Simulation summary

- a single Si adatom on Ta(100): r²SCAN+rVV10 ΔE for adatom–surface atom exchange 1.994 eV
- SiH3(NMe2) adsorbed on AlN(10-10), with one F on each top Al and one H on each top N, coverage 1.08 per nm², intact: r²SCAN+rVV10 total Bader charge summed over the adsorbate atoms, net of nuclear charge 0.05 e, vacuum level shift upon adsorption -0.35 eV
- CH3OH* → CH3* + OH* on Mo(321) precovered with 6.3 I atoms/nm², 1.11 nm² cell: r²SCAN+rVV10//rev-vdW-DF2 (remark: the same calculation in rev-vdW-DF2 missed its lab check on clean surfaces' barriers; a structure isn't fully relaxed; the program warned about an electronic state) E_TS − E_IS, with the adsorbed reactant as initial state 1.12 eV, activation energy of the reverse reaction from the separately adsorbed products 2.65 eV, TS energy vs. gas-phase reactant 0.26 eV, ΔE_a,app (covered − clean), with gas-phase reference states 0.69 eV
- substitutional F at the O site in a-InGaZnO with In:Ga:Zn = 10:1:1, at an O site originally bonded to In at 2.09 Å, In at 2.15 Å, In at 2.18 Å: DD-PBE0 (remark: a learned potential made the glass; not checked against measurements; one site in one model) Fermi level, counted upwards from the conduction band minimum, at which the ion takes two electrons and parts into a neutral O vacancy and a distant ion (charge +1) 0.61 eV
- amorphous gallium zinc oxide with an atomic Ga:Zn ratio of 1:1, Ga atom (bonded to 5 O at 1.88 to 2.02 Å), defect-free, quenched sample 3: LAK on r²SCAN geometries (remark: such values missed their lab check; a learned potential made the glass) nuclear quadrupole coupling constant C_Q of ⁷¹Ga -23.8 MHz
- amorphous indium gallium oxide with an atomic In:Ga ratio of 1:5, O atom (bonded to 1 In and 2 Ga; 2.80 Å from the defect) at interstitial H (charge -1; as H on metal; nearest metals Ga at 1.6 Å, In at 2.3 Å, Ga at 3.0 Å, In at 3.1 Å and Ga at 3.2 Å): r²SCAN (remark: such values missed their lab check; a learned potential made the glass; usually not the lowest form at this charge) oxygen-17 quadrupolar coupling C_Q 5.92 MHz, asymmetry parameter of the nuclear quadrupole interaction 0.34
- surface reaction Ta(NH3)F5* → TaF5* + NH3* on the N termination of ε-phase TaN(10-11): r²SCAN+rVV10//rev-vdW-DF2 (remark: the same calculation in rev-vdW-DF2 missed its lab check) E_TS − E_IS, with the adsorbed reactant as initial state 0.95 eV
- reactant complex of the gas-phase protolysis TaH2Cp2(OH) + H2O → TaHCp2(OH)2 + H2, singlet: PBE0-D3(BJ)//ωB97X-D3(BJ) (remark: not checked against measurements) H(298 K) − ΣH(free reactants, 298 K) -42.6 kJ/mol
- amorphous In-Ga-Zn-O (In:Ga:Zn = 2:1:3), O atom (bonded to 2 In and 2 Zn; 3.13 Å from the defect) at an O vacancy (charge +2; the missing O was bonded to 2 In and 2 Zn; nearest metals Zn at 1.8 Å, In at 2.6 Å, Zn at 2.6 Å, In at 2.7 Å and In at 3.4 Å): r²SCAN (remark: such values missed their lab check; a learned potential made the glass; includes a lasting rearrangement of the glass) oxygen-17 quadrupolar coupling C_Q -1.59 MHz, asymmetry parameter of the nuclear quadrupole interaction 0.33
- pristine TiN (100) facet, surface Ti atom (bonded to 5 N, and to C of the adsorbate; 0.1 Å above the adsorbate-free surface's top heavy atom) beside the adsorbed product of the step GaEt3 → GaEt2* + Et*, coverage 0.86 per nm²: RPBE ΔSCF on r²SCAN+rVV10 geometries (remark: its lab check passed, but had no case like this; the product may have lower forms) XPS chemical shift of Ti 2p3/2 from the substrate component 0.26 eV
- initial complex formed between MoO(CH3O)Cl3 and CH3OH in the gas phase before protolytic cleavage to MoO(CH3O)2Cl2 and HCl, singlet: ωB97X-D3(BJ) entropy minus the summed entropies of the isolated reactants, all at 1 bar and 298 K -162.5 J/(mol K), Hirshfeld charge of the first reactant fragment -0.11 e
- α-quartz SiO2 (P3221), Ge on Si's site next to a vacancy of O, net spin 0 μB at charge +2 and 1 μB at charge +1: HISS (remark: one charge is never the lowest (negative U); an unsure charge correction) configuration-coordinate difference ΔQ between the q = +2 and q = +1 equilibrium geometries 6.65 amu^½ Å, largest shift in atomic position between the relaxed +2 and +1 charge states 0.73 Å
- γ-InSe (R3m) with Zn on 2% of the In sites (3.4×10²⁰ cm⁻³), bulk layered crystal, periodic array of neutral dopants, site beside 3 Se and 1 In (in its layer's lower half, along z), at the undoped r2SCAN+rVV10 lattice, site symmetry 3m, no spin-orbit coupling: LAK on r²SCAN+rVV10 geometries (remark: the same calculation in HSE06 missed its lab check; another form is close in energy, and other methods may prefer it) calculated change in E_g with doping (host-like valence edge to host-like conduction edge) -0.040 eV
- (2×1)-reconstructed Si(100) surface with each dimer atom capped by a single H, those unreacted Si-H bonds that were held in place (7 per cell) around the step Si-H* + B2H6 → Si-B2H5* + H2, 1.2 nm² cell: finite-field PBEsol (remark: not checked against measurements; each bond is taken as a local mode) summed IR stretch intensity (before the step, E ⊥ surface) 95 km/mol
- HfB2 (P6/mmm), Mg migration by the vacancy mechanism, on Hf's site, paired with a vacancy of Hf: r²SCAN net atomic charge of Mg from Bader analysis, lowest-energy state 1.69 e, Mg magnetic moment in the lowest-energy configuration 0 μ_B, ΔV_rel (ground state) -3.7 Å³, shortest Mg-B distance in the lowest-energy state 2.49 Å, shortest Mg-Hf distance in the lowest-energy state 3.12 Å
- Mo5Si3 (I4/mcm, #140), W5Si3-type structure, in shear on (010) along [001], other stresses relaxed: r²SCAN minimum eigenvalue of the acoustic tensor at 21% shear strain 11.8 GPa
- interstitial H in amorphous In-Ga-Mg oxide (In:Ga:Mg = 1:1:1), Fermi level at the conduction band minimum, against ½H2: HSE06 (remark: a learned potential made the glass; not checked against measurements) sample-to-sample standard deviation of the lowest-energy-site formation energy, charge state +1 0.24 eV, SD over samples of E_f at the most stable site (q = -1, hydride only at q = -1) 0.08 eV
- amorphous InGaZnO4, O atom (bonded to 2 In, 1 Ga and 1 Zn; 2.72 Å from the defect) at an O vacancy holding one H (charge -1; as H on metal; the missing O was bonded to 3 In and 1 Zn; nearest metals In at 1.7 Å, Zn at 1.7 Å, In at 2.1 Å, In at 2.5 Å and Ga at 3.6 Å): HSE06 on r²SCAN geometries (remark: such values missed their lab check; a learned potential made the glass; it may ionize in a larger cell; metals trap two of the electrons, and in HSE06 such forms are almost never as stable as charge +1; the sign means little, as η is near 1) oxygen-17 quadrupolar coupling C_Q 2.65 MHz
- amorphous In2O3, mean spectrum of 8 random O atoms, defect-free, quenched sample 7, 1 eV broadening, energy scale calibrated to ZnO's measured peak: r²SCAN with a full core hole (remark: not checked against measurements; a learned potential made the glass) O K-edge XAS peak cross-section (1st of 2 peaks) 1.03 Mb, O K-edge XAS peak cross-section (peak 2 of 2) 0.74 Mb
- reaction RuCp2* → Ru(cyclo[CCHCHCHCH])(Cp)* + H* on Al/Ru-terminated RuAl(110): r²SCAN+rVV10//rev-vdW-DF2 (remark: the same calculation in rev-vdW-DF2 missed its lab check; the slab's lower magnetic state isn't used) E_TS − E_IS, with the adsorbed reactant as initial state 0.23 eV, TS energy vs. gas-phase reactant -0.78 eV
- ligand-exchange intermediate for IrCl(CO)3(g) + SiH(CH3)3(g) → IrH(CO)3(g) + SiCl(CH3)3(g), singlet, whose only reacting bonds are the old Ir-Cl and the new Ir-H: PBE0-D3(BJ)//ωB97X-D3(BJ) (remark: not checked against measurements) H(298 K) − ΣH(free reactants, 298 K) -61.9 kJ/mol
- Si-rich a-SiN:H with 13 at.% H (Si52N56H16 model), reaction Si-H + NH3 → Si-NH2 + H2 of one molecule with one Si-H bond, at one 1.48 Å bond picked as typical, with the attacked Si bonded to H at 1.48, N at 1.75, N at 1.76 and Si at 2.25 Å, and the leaving H to 1 Si: rev-vdW-DF2 on r²SCAN+rVV10 geometries (remark: not checked against measurements; the glass is a bond-switching model) initial-state energy (molecule next to the bond) referenced to the free gas and the bare glass -0.33 eV
- Al4Sb3As (P-43m, #215), point defect Ru_i, an ordered alloy: HSE06 d_min(Ru–Al), q = +2 2.73 Å, d_min(Ru–Al), q = +1 2.70 Å
- amorphous In-Ga-Zn oxide (In:Ga:Zn = 1:2:1), In atom (with a share of the trapped electrons; neighbours O at 2.12, 2.15, 2.18 and 2.44 Å; nearest metal In at 2.84 Å; 4.49 Å from the defect) at interstitial H (charge -1; as a hydroxyl; nearest metals Ga at 2.3 Å, Ga at 2.3 Å, Zn at 2.8 Å, Zn at 3.0 Å and In at 3.0 Å): LAK ΔSCF on r²SCAN geometries (remark: not checked against measurements; a learned potential made the glass; metals trap two of the electrons, and in HSE06 such forms are almost never as stable as charge +1; includes a lasting rearrangement of the glass; without the cell's charged background, about 0.2 eV higher per unit of positive charge) ΔE_B(In 3d) with respect to the pristine-film In average -0.31 eV
- thermal-mode ALD Co on Co(0001) (precursor: Co(CO)3(NO), co-reactant: HCHO), doses: 10 Pa for 2 s then 100 Pa for 10 s, with 5 s purges: a mean-field microkinetic model on rev-vdW-DF2 (worse than guessing on published processes) (remark: this model missed its lab check; may miss an oxide, with no Hubbard U; the model has no sink for the precursor's carbon, so any that stays limits growth; saturation is unsure, as dense layers rebuild the surface; self-limited growth, with solid C favoured; not yet steady) net growth per cycle (GPC) of Co at 200 °C 0.21 atoms/nm²
- near-interfacial interstitial H in a stack of nitrided SiO2 on the polar faces of 4H-SiC, 0.2 Å into the amorphous SiO2 from interface 2, the C face, (000-1), of 4H-SiC against nitrided SiO2, bonded to 1 N at charge +1, bonded to 1 C at charge -1: r²SCAN (remark: one site in one model; includes a wider rearrangement of the stack; its rebonding leaves an atom further out short of a bond; the same calculation in HSE06 missed its lab check) position of the +1/-1 charge transition level relative to the valence-band maximum of 4H-SiC 1.11 eV
- diamond (C), point defect Zn_C, net spin 1 μB at charge -1 and 0 μB at charge -2: DD-r²SCAN (remark: such values missed their lab check) vertical photoluminescence energy for electron capture at charge -1 2.27 eV, vertical electron photoionization energy of the defect in charge state -2 2.60 eV, vertical luminescence energy for valence-band hole capture, initial defect charge -2 2.99 eV, vertical absorption energy for exciting a valence band electron to the defect at charge -1 3.31 eV
- (V_O + H) near the interface of amorphous SiO2 with overlying monoclinic HfO2(001), 0.5 Å into the monoclinic HfO2 from interface 2: HSE06 (remark: one site in one model; includes a wider rearrangement of the stack; the passivant doesn't stay bonded at the defect; its depth differs with its charge; not checked against measurements) binding energy (positive if bound) relative to interstitial H 3.2 Å into the amorphous SiO2 (Fermi level at the VBM of monoclinic HfO2) -0.59 eV
- shorted Hf0.5Zr0.5O2 FeCAP (Pca21 phase, (001) orientation) with RuAl(110) on both sides, 8 cation planes thick, ordered alloy, CsCl-type RuAl strained to fit the film, abrupt single-domain model, polarization counted from cubic fluorite, with 1 O removed for each outermost cation at its top interface: TASK on r²SCAN+rVV10 geometries (remark: not checked against measurements) up-minus-down polarization difference in n-type SBH, averaged over both electrodes -0.89 eV
- gaseous W(CH3)5F: ωB97X-D3(BJ) electric dipole moment 1.19 D
- isolated Sn adatom at the B-type step (triangular microfacet) on Hf(0001): r²SCAN+rVV10 (remark: this method missed its lab check on barriers; the program warned about an electronic state; the slab's magnetism may be an artefact) descent saddle-point energy for the hop mechanism, relative to the upper-edge adsorption site 0.971 eV, interlayer diffusion barrier by the exchange (push-out) mechanism, from the upper step edge 0.135 eV
- pristine wurtzite ZnO(10-10), C atom (in C9H17N2Zr; bonded to 3 H and N; one of 4 alike) of the adsorbed product of the step ZrCp(NMe2)3 → Zr(C5H5)(NMe2)2* + NMe2*, coverage 0.75 per nm²: HSE06 ΔSCF on r²SCAN+rVV10 geometries (remark: its lab check passed, but had no case like this; the product may have lower forms) C 1s core-level binding energy (CLBE, from the surface's pre-adsorption vacuum level, aligned to one measured peak) 290.75 eV